Calculated properties

Formula	Symmetry	Theory	Remark	Formation enthalpy [eV/atom]
MgHgZn6S4Se4	Fmm2	MS2	doubtful: it includes the strain energy of another functional's geometry	-0.74